r²SCAN+rVV10 predicts that the reaction [C5H8N]* + Ru(tmm)(CO)3 → [C5H8N]Ru(tmm)(CO)2* + CO (Ru(tmm)(CO)3 = tricarbonyl(trimethylenemethane)ruthenium) at a full inhibitor layer of pentanenitrile (bound by BuCN → C5H8N* + ½ H2; 2.8 per nm²), less one molecule per cell, on bare TiN(100) (1.78 nm² cell) (remark: not checked against measurements; a higher saddle may lie on the way; an unconfirmed saddle) has an E$_{TS}$ − E(separated reactants) of 1.01 eV and an activation barrier relative to the adsorbed state of 2.41 eV.

ωB97M-V//r²SCAN+rVV10 predicts that the reaction O-H* + ZnEt2 → O-ZnEt* + C2H6 (ZnEt2 = diethylzinc) at a full inhibitor layer of (dimethylamino)trimethylsilane (bound by SiMe3(NMe2) + H* → SiC3H9* + C2H7N; 2.5 per nm²), less one molecule per cell, on amorphous HfO2 with 6.7 OH per nm² (1.19 nm² cell) (remark: not checked against measurements; one patch of a glass that a learned potential made) has an E$_{TS}$ − E(separated reactants) of -0.56 eV, an activation barrier relative to the adsorbed state of 0.48 eV, a shift of the transition-state energy by the inhibitor, inhibited less uninhibited surface, each at its best site of -0.29 eV, a reaction energy to the adsorbed products, relative to the separated reactants of -2.26 eV and a reaction energy from the separated reactants to the separated products of -1.84 eV.

rev-vdW-DF2//r²SCAN+rVV10 predicts that the reaction O-H* + Ru(EtCp)(dmpd) → O-Ru(dmpd)* + EtCpH (Ru(EtCp)(dmpd) = (2,4-dimethylpentadienyl)(ethylcyclopentadienyl)ruthenium) on amorphous MoO3 with 4.1 OH per nm² (a model of molybdenum's native oxide) (1.46 nm² cell) (remark: r2SCAN+rVV10 missed its lab check on barriers; a spin crossing wasn't calculated; an approximate top, which may be no true saddle; its electronic state is in doubt; one patch of a glass that a learned potential made; the path was followed in a higher electronic state) has an E$_{TS}$ − E(separated reactants) of -0.06 eV.

rev-vdW-DF2//r²SCAN+rVV10 gives the reaction Hf(NMe2)4 → Hf(NMe2)3* + NMe2* (Hf(NMe2)4 = tetrakis(dimethylamido)hafnium) at a full inhibitor layer of aniline (bound by aniline → C6H6N* + ½ H2; 3.7 per nm²) on Cu(110) (clean surface) (1.08 nm² cell) (remark: not checked against measurements; an unconfirmed saddle) an E$_{TS}$ − E(separated reactants) of 1.90 eV and an activation barrier relative to the adsorbed state of 2.56 eV.

r²SCAN+rVV10 predicts that the reaction O-H* + WOCl4 → O-WOCl3* + HCl at a full inhibitor layer of aniline (bound by aniline + OH* → C6H6N* + H2O; 4.5 per nm²), less one molecule per cell, on amorphous Al2O3 with 7.2 OH per nm² (1.11 nm² cell) (remark: not checked against measurements; from a constrained structure, not a true saddle; one patch of a glass that a learned potential made; the slab has a lower form; the true top may be higher) has an E$_{TS}$ − E(separated reactants) of 1.31 eV, an activation barrier relative to the adsorbed state of 2.06 eV and a shift of the transition-state energy by the inhibitor, inhibited less uninhibited surface, each at its best site of 2.68 eV.

r²SCAN+rVV10 gives the reaction O-H* + CoCp(CO)2 → O-Co(CO)2* + CpH (CoCp(CO)2 = dicarbonyl(cyclopentadienyl)cobalt) at a full inhibitor layer of bis(dimethylamino)dimethylsilane (bound by SiMe2(NMe2)2 + H* → SiC4H12N* + C2H7N; 2.1 per nm²), less one molecule per cell, on amorphous SiO$_{2}$ with 4.1×10¹⁴ OH/cm² (1.45 nm² cell) (remark: not checked against measurements; one patch of a glass that a learned potential made; the reference layer relaxed to a lower form; the slab has a lower form) an E$_{TS}$ − E(separated reactants) of 1.48 eV, an activation barrier relative to the adsorbed state of 2.15 eV, a shift of the transition-state energy by the inhibitor, inhibited less uninhibited surface, each at its best site of 0.36 eV, a reaction energy to the adsorbed products, relative to the separated reactants of 0.51 eV and a reaction energy from the separated reactants to the separated products of 1.21 eV.

HSE06-D3(BJ)//r²SCAN+rVV10 predicts that the reaction O-H* + HfCl4 → O-HfCl3* + HCl at a full inhibitor layer of 3-hexyne (bound by hexyne + H* → C6H11*; 2.7 per nm²) on W native oxide, modeled as a-WO$_{3}$ with 4.1 OH/nm² (1.46 nm² cell) (remark: not checked against measurements; from a constrained structure, not a true saddle; one patch of a glass that a learned potential made; the products lie above the transition state) has an E$_{TS}$ − E(separated reactants) of 0.65 eV and a shift of the transition-state energy by the inhibitor, inhibited less uninhibited surface, each at its best site of 1.51 eV.

optB88-vdW//r²SCAN+rVV10 predicts that the reaction Hf(NMe2)4 → Hf(NMe2)3* + NMe2* (Hf(NMe2)4 = tetrakis(dimethylamido)hafnium) at a full inhibitor layer of pinacolborane (bound by HBpin → BC6H12O2* + ½ H2; 2.7 per nm²) on W(110) (clean surface) (1.48 nm² cell) (remark: not checked against measurements; from a constrained structure, not a true saddle; the inhibitors move aside, over an unknown barrier) has an E$_{TS}$ − E(separated reactants) of 4.14 eV, an activation barrier relative to the adsorbed state of 5.12 eV and a shift of the transition-state energy by the inhibitor, inhibited less uninhibited surface, each at its best site of 7.11 eV.